Os2GeSi (P21)
functional: r²SCAN
computed Eg: 0.45 eV